Computed values

r2SCAN+rVV10 predicts that C10H8N2O7P2Sn3 [P-1] has a bulk modulus B0 of 18 GPa.
r2SCAN+rVV10 gives La5Sb4S [Immm] an unscreened Drude plasma frequency ħω_p of 2.69 eV, a minimum Drude plasma frequency over polarization directions of 2.42 eV, a first (lowest) plasmon energy of 0.81 eV, a photon-energy span of the clear window above the plasmon of 0.16 eV, a solar absorptance αs (opaque) of 65 % and a luminous transmittance of a 10 nm thick film of 42 %.
HSE gives Cs2Na2NpS4 [C2/m] a calculated energy gap of 2.67 eV.
r2SCAN+rVV10 predicts that Tl2IrBr2F4 [C2/m] has a b-axis hole effective mass of 0.70 m_e, a valence-band hole effective mass at an angle of 16° to a of 2.6 m_e and a hole effective mass at 16 degrees from the direction perpendicular to the ab plane of 12 m_e.
r²SCAN predicts that Sc4Mg5 [I4/mmm] has a total magnetic moment per atom of 0.00 μB/atom.
r²SCAN gives ScMnNiP2 [I-4m2] an electric field gradient Vzz at Sc of -1.18 ×10²¹ V/m², a Sc-site field-gradient asymmetry parameter of 0.00, a magnitude of e²qQ/h at the Sc site of 6.29 MHz, a maximum scandium nuclear quadrupole resonance (NQR) frequency of 1.35 MHz, an electric field gradient Vzz at Mn of -1.59 ×10²¹ V/m² and a Mn-site field-gradient asymmetry parameter of 0.00.
r2SCAN+rVV10 predicts that C14H16N2OPd [P-1] has a calculated Eg^dir of 2.06 eV.
r²SCAN gives ZrCuGe2 [P4/nmm] a magnitude of e²qQ/h at the Cu site of 5.20 MHz and a maximum copper nuclear quadrupole resonance (NQR) frequency of 2.60 MHz.